{"formula": "rhombohedral SnV8(10-10) slab", "sg": "R-3, #148", "xc": "PBEsol", "γ_surf [J m-2]": 2.43}
{"formula": "monoclinic ordered Hg0.5Cd0.5O(010) slab", "sg": "C2/m, #12", "xc": "r2SCAN+rVV10", "γ_surf [J m-2]": 0.97}